Calculated properties

1. ordered Mo0.5W0.5S2 in P-6m2, biaxially strained by -0.5% in the (0001) plane: PBE+D3(BJ) out-of-plane strain ε⊥ for the (0001) orientation 0.168 %
2. PbS2Sn in R-3m, same cell size and shape as PbSnSe2: DFT (PBE) lowest q = 0 optical phonon frequency ν_opt (minus sign if imaginary) -91.87 1/cm
3. Mn4CoGe3 in P-31m: DFT (PBE) a-axis lattice constant 7.119 angstrom, lattice constant c 4.911 angstrom
4. ordered Mg0.5Zn0.5O in Pmn2_1: rigid-ion Morse (force field) (remark: without LO-TO splitting) top zone-centre optical mode 690 1/cm